According to r²SCAN+rVV10, Cr2Mo2Te5 in P-1 has a cell volume per atom of 24.4 Å3/atom.
According to DFT-r2SCAN, AlBi2Cs2Na in Ibam has a cell volume per atom of 39.6 Å3/atom.
According to DFT-r2SCAN, CmCoAl in Imma has a cell volume per atom of 17.8 Å3/atom.
At the r²SCAN+rVV10 level, Na13Sn4TcO18 in C2 shows a cell volume per atom of 11.9 Å3/atom.